DFT results

r2SCAN+rVV10 on rescaled rev-vdW-DF2 geometries gives Nb in place of one Si atom in the top plane of the Si-terminated MnP-type RhSi(011) surface (axes b < a < c) (remark: the same calculation in rev-vdW-DF2 missed its lab check on pure metals; reference state: a whole plane shifted sideways, so it may depend on the slab's size) a segregation energy relative to the equivalent site 4.2 Å below the surface (negative if this site is favored) of -0.31 eV. r2SCAN+rVV10//rev-vdW-DF2 gives the reaction 9/2 [Cu(Me-amd)]2(g) + 9 [Al(CH3)2Cl]2(g) → Cu9Al4(s) + 9 Al(Me-amd)Cl2(g) + 5 Al(CH3)3(g) + 21 CH3(g) (Me-amd: N,N'-dimethylacetamidinate) (remark: this method missed its lab check, putting depositions too far uphill) a Gibbs reaction energy at 400 °C, all gases at 1 bar each of -1.13 eV. harmonic transition-state theory on optB88-vdW//rev-vdW-DF2 predicts that the reaction Ni(tmeda)Cl2* → Ni(tmeda)Cl* + Cl* on Al/Ni-terminated NiAl(110) precovered with 21.9 Ni per nm² (1.64 nm² cell, tmeda: tetramethylethylenediamine) (remark: the same calculation in rev-vdW-DF2 missed its lab check on clean surfaces' barriers; the program warned about an electronic state; an adsorbed state may be short-lived; may be too fast, as any rise to the separated fragments isn't counted; further bonds break past the saddle) has a log₁₀ of the forward rate constant k$_f$ (s⁻¹) at 200 °C of 12.2, a log₁₀ of the forward rate constant k$_f$ (s⁻¹) at 300 °C of 12.3 and a log₁₀ of the forward rate constant k$_f$ (s⁻¹) at 400 °C of 12.4. harmonic transition-state theory on optB88-vdW//rev-vdW-DF2 gives the CH$_3$NH* → CH$_2$NH* + H* step on a θ-CuAl$_2$(101) slab with mixed Al/Cu termination (remark: the same calculation in rev-vdW-DF2 missed its lab check on barriers) a log₁₀ of the forward rate constant k$_f$ (s⁻¹) at 200 °C of -0.9, a log₁₀ of the forward rate constant k$_f$ (s⁻¹) at 300 °C of 1.5, a log₁₀ of the forward rate constant k$_f$ (s⁻¹) at 400 °C of 3.2 and a log₁₀(k_−1/s⁻¹), reverse step, per site with θ = 1 for each reacting adsorbate, T = 300 °C of 5.6. rev-vdW-DF2 on r2SCAN+rVV10 geometries predicts that the reaction Si-O + H2 → Si-H + H-O of one molecule with one Si-O bond in vitreous La$_2$Si$_2$O$_7$ (reaction at Si in 4-fold O coordination, cleaving a representative 1.63 Å bond to O that is linked to 1 Si and 2 La at 103° and 134° to the cleaved bond) (remark: barely checked against measurements; a learned potential made the glass; other bonds change too; probably about 0.2 eV too low, to judge by coupled cluster on molecules; the search is unsure in glasses with a metal; the highest of 2 saddles; includes the molecule's move from another atom, where it may react more easily) has an activation energy E$_a$ from the lowest-energy pre-reaction state at the bond of 2.06 eV. LAK on r2SCAN geometries predicts that an H atom (of a hydroxyl; nearest O at 0.994 and 1.68 Å; its O has Ga at 2.02 Å (which has 5 O), In at 2.17 Å (6 O), In at 2.21 Å (6 O)) at interstitial H (charge +1; as a hydroxyl; nearest metals Ga at 2.4 Å, Ga at 2.6 Å, Ga at 2.6 Å, In at 2.6 Å and In at 2.9 Å) in amorphous In-Ga-Zn-O (In:Ga:Zn = 3:2:1) (remark: such values missed their lab check, which had only other elements; a learned potential made the glass) has a quadrupolar coupling C_Q(²H) of 0.199 MHz and an EFG asymmetry parameter η of 0.06. optB88-vdW//rev-vdW-DF2 predicts that Cu(CH3NC(CH3)NCH2) adsorbed on Al/Cu-terminated η2-CuAl(001) (axes b < c < a) (remark: the same calculation in rev-vdW-DF2 missed its lab check) has a formation energy relative to Cu(s), CH$_4$(g), NH$_3$(g) and H$_2$(g) of 2.98 eV. r2SCAN+rVV10 gives the reaction Sn(Me2amd)2* + H(Me2amd)(g) → Sn(Me2amd)3* + H* (on O) (Me2amd = N,N'-dimethylacetamidinate) at a top Sn atom (originally bonded to 5 O) on bare (110) surface of rutile SnO$_2$ (1.29 nm² supercell) (remark: not checked against measurements; a state may be metastable; sensitive to the slab's thickness) a reaction energy of ligand uptake of 0.27 eV.